Simulation summary

Task: estimate the r2SCAN+rVV10 result for a C atom (in C4CoO4; bonded to O and Co, and to Cu of the surface; one of 6 alike) of reacted Co2(CO)8 (split into 2 × C4CoO4 (on Cu)) on clean Cu(111) (at a coverage of 1.14/nm²) (remark: other products may be lower).
Answer: C-O bond distance 1.16 Å, C-Co bond distance 1.82 Å, carbon–copper bond distance to the surface 2.11 Å and vertical distance above the highest heavy atom of the adsorbate-free surface 2.1 Å